DFT results

hcp Ag, V_Ag⁰ center, calculated in a cell of 36 atoms by PBEsol -> mean outward relaxation of the nearest neighbours around the defect -0.026 Å, largest atomic shift in the host crystal 0.028 Å
Li3InGa (R3m), neutral Li-on-In antisite, 35-atom cell by PBEsol -> mean outward relaxation of the nearest neighbours around the defect -0.022 Å, largest atomic shift in the host crystal 0.114 Å
CdO (Fm-3m), neutral O vacancy, 32-atom cell by PBEsol -> mean outward relaxation of the nearest neighbours around the defect -0.017 Å, largest atomic shift in the host crystal 0.017 Å
SnGeSiN4 (P21/m), neutral Si-on-Ge antisite, 28-atom cell by LDA -> mean outward relaxation of the nearest neighbours around the defect -0.083 Å, largest atomic shift in the host crystal 0.096 Å
ScN (#225), V_N⁰ center, calculated in a cell of 32 atoms by LDA -> mean outward relaxation of the nearest neighbours around the defect 0.073 Å, largest atomic shift in the host crystal 0.073 Å
Cu2CdSnTe4 (I-42m), neutral Cd vacancy, 32-atom cell by r2SCAN -> mean outward relaxation of the nearest neighbours around the defect -0.225 Å, largest atomic shift in the host crystal 0.227 Å
ZrSnS3Se (P3m1), neutral Se vacancy, 24-atom cell by r²SCAN+D3(BJ) -> mean outward relaxation of the nearest neighbours around the defect 0.072 Å, largest atomic shift in the host crystal 0.073 Å
WMoSe₄ (#187), V_Mo⁰ center, (0001)-oriented, in-plane biaxial strain of +0.75%, supercell size 24 atoms by PBE+D3(BJ) -> mean outward relaxation of the nearest neighbours around the defect -0.061 Å, largest atomic shift in the host crystal 0.061 Å
InGa5As6 (P31m), neutral Ga vacancy (site 2 of 2), 36-atom cell by PBEsol -> mean outward relaxation of the nearest neighbours around the defect -0.306 Å, largest atomic shift in the host crystal 0.326 Å
InAlO3 (R3c), neutral In vacancy, 40-atom cell by PBEsol -> mean outward relaxation of the nearest neighbours around the defect 0.142 Å, largest atomic shift in the host crystal 0.185 Å
wurtzite InN (P63mc), neutral N vacancy, 36-atom cell by LDA -> mean outward relaxation of the nearest neighbours around the defect -0.062 Å, largest atomic shift in the host crystal 0.076 Å
rhodochrosite (MnCO₃) (#167), V_Mn⁰ center, calculated in a cell of 40 atoms by r2SCAN -> mean outward relaxation of the nearest neighbours around the defect 0.228 Å, largest atomic shift in the host crystal 0.313 Å
Mg2CdZnO4 (Cm), neutral Zn vacancy, 32-atom cell by r2SCAN -> mean outward relaxation of the nearest neighbours around the defect 0.273 Å, largest atomic shift in the host crystal 0.496 Å
NbAsP (C2/m), neutral P-on-As antisite, 36-atom cell by PBEsol -> mean outward relaxation of the nearest neighbours around the defect -0.011 Å, largest atomic shift in the host crystal 0.048 Å
cubic LaH₂, V_H⁰ center, calculated in a cell of 48 atoms by r2SCAN -> mean outward relaxation of the nearest neighbours around the defect 0.058 Å, largest atomic shift in the host crystal 0.058 Å
TiSnS₄ (#164), V_S⁰ center (next to 3 Ti), calculated in a cell of 24 atoms by PBE+D3(BJ) -> mean outward relaxation of the nearest neighbours around the defect 0.271 Å, largest atomic shift in the host crystal 0.275 Å